Crystal, Case, Theory, Remark, Result
amorphous gallium-zinc oxide (2:1 Ga:Zn), "Ga atom (with a share of the trapped electrons; neighbours O at 1.89, 1.95 and 1.98 Å; nearest metal Ga at 2.64 Å; 1.38 Å from the defect) at an O vacancy (charge 0; the missing O was bonded to 3 Ga; nearest metals Ga at 1.4 Å, Ga at 1.5 Å, Ga at 2.8 Å, Ga at 3.4 Å and Ga at 3.6 Å)", LAK on r2SCAN geometries, such values missed their lab check; a learned potential made the glass; includes a lasting rearrangement of the glass, quadrupole coupling C_Q of ⁷¹Ga -23.7 MHz; field-gradient asymmetry η 0.68
reaction AlH3(N(CH3)3)* → AlH2(N(CH3)3)* + H* on Al-terminated RuAl(100) precovered with 3.1 (Cp) per nm², surface cell area 1.61 nm², RPBE//rev-vdW-DF2, -, energy of the transition state relative to the gas-phase reactant 1.35 eV
"Si0.75Ge0.25(110) strained to Si, with nitrided SiO2 on top", N atom (bonded to 3 Si at 1.72 to 1.75 Å; 0.0 Å from the defect's centre; 0.2 Å into the Si0.75Ge0.25 from the interface) at an N dangling bond (backed by two Si) (charge 0; spin moment 1 μB; 0.2 Å into the Si0.75Ge0.25 from the interface) in a stack, r2SCAN ΔSCF on HSE06 geometries, atoms' shifts narrowly missed their lab check; one small model of the interface; the mean of any spin-split line; the defect has rebonded away from its first site, core-level N 1s binding-energy shift (relative to the same atom without the defect) 0.03 eV
"Si(100)-(2×1), with one H on each dimer atom", "band of the Si-B stretch of BH bonded to B and Si (mixed with the motion of the slab's own bonds; one mode per cell) at the reacting site after the step Si-H* + B2H6 → Si-B2H5* + H2, 1.2 nm² cell", rev-vdW-DF2, the product may have lower forms, harmonic wavenumber 595 cm-1